Crystal & Symmetry & Theory & Conduction-band effective mass [m0] \\
\hline
LiAsF$_{6}$·H$_{2}$O & Imma, No. 74 & DFT (r2SCAN) & 1.00 \\
francium chromium selenide Fr$_{2}$CrSe$_{2}$ & Ibam, No. 72 & r2SCAN+rVV10 & 7.80 \\
HgCdBr2 & R-3m & r2SCAN+rVV10 & 0.28 \\
magnesium indium telluride & I$\bar{4}$, No. 82 & r2SCAN+rVV10 & 0.21 \\
K3MgBr5 & I4/mcm & r2SCAN+rVV10 & 0.36 \\
barium lanthanum fluoride BaLa$_{2}$F$_{8}$ & P4/mmm, No. 123 & DFT (r2SCAN) & 6.30 \\
LiBi$_{3}$O$_{4}$I$_{2}$ & Amm2, No. 38 & DFT (r2SCAN) & 0.58 \\
LuTeCl & Pmmn, No. 59 & r2SCAN+rVV10 & 0.96 \\